{"formula": "reaction Ru(PhEt)(chd)* → Ru(chd)* + PhEt* on Ru(0001) precovered with 7.5 CO per nm²", "case": "1.59 nm² cell, PhEt: ethylbenzene, chd: 1,3-cyclohexadiene", "xc": "harmonic transition-state theory on optB88-vdW//rev-vdW-DF2", "remark": "the same calculation in rev-vdW-DF2 missed its lab check on clean surfaces' barriers; DFT didn't follow the whole path; the saddle is mainly another motion than the bond's breaking; may be too fast, as any rise to the separated fragments isn't counted", "log10 kf(200 °C) in s⁻¹": -0.3, "log10 kf(300 °C) in s⁻¹": 1.9, "log10 kf(400 °C) in s⁻¹": 3.5}
{"formula": "elementary step cyclo[CCH(O)CH2CH2CHCHCH2CH2]* → cyclo[CCH(O)CH2CH2CCHCH2CH2]* + H* on the Ir(100) surface", "xc": "harmonic transition-state theory on r²SCAN+rVV10//rev-vdW-DF2", "remark": "the same calculation in rev-vdW-DF2 missed its lab check on barriers", "log10 kf(200 °C) in s⁻¹": 13.0, "log10 kf(300 °C) in s⁻¹": 13.1, "log10 kf(400 °C) in s⁻¹": 13.1, "log₁₀(k_−1/s⁻¹), reverse step, per site with θ = 1 for each reacting adsorbate, T = 300 °C": 6.5}
{"formula": "reaction MoH2Cp2* → MoHCp2* + H* on Mo(110) precovered with 6.8 O per nm²", "case": "A = 1.75 nm²", "xc": "harmonic transition-state theory on r²SCAN+rVV10//rev-vdW-DF2", "remark": "the same calculation in rev-vdW-DF2 missed its lab check on clean surfaces' barriers; an adsorbate's ring lies on the surface, and has nearly left its metal; may be too fast, as any rise to the separated fragments isn't counted", "log10 kf(200 °C) in s⁻¹": 12.1, "log10 kf(300 °C) in s⁻¹": 12.3, "log10 kf(400 °C) in s⁻¹": 12.4}
{"formula": "CH3OH* → CH2OH* + H* on Rh(100)", "xc": "harmonic transition-state theory on RPBE//rev-vdW-DF2", "log10 kf(200 °C) in s⁻¹": 5.6, "log10 kf(300 °C) in s⁻¹": 6.6, "log10 kf(400 °C) in s⁻¹": 7.4, "log₁₀(k_−1/s⁻¹), reverse step, per site with θ = 1 for each reacting adsorbate, T = 300 °C": 6.7, "common logarithm of the reaction probability per molecule striking the surface from the gas at 300 °C": -8.9}